{"compound": "bare Mo(110) facet", "system": "reaction SiCl4 → SiCl3* + Cl* (dissociative adsorption), 1.12 nm² cell", "method": "r²SCAN+rVV10", "q_Bader of the reacting Mo atom at the TS [e]": 0.07, "q_Bader of the reacting Si atom at the TS [e]": 2.88, "q_Bader of the reacting Cl atom at the TS [e]": -0.79}
{"compound": "bare W(110)", "system": "reaction MoO2Cl2 → MoCl* + O* + O* + Cl* (in which further bonds part too), 1.13 nm² cell", "method": "r²SCAN+rVV10", "remark": "other bonds change too", "Bader partial charge on the reacting Mo atom in the transition-state structure [e]": 1.01, "Bader partial charge on the reacting O atom in the transition-state structure [e]": -1.15}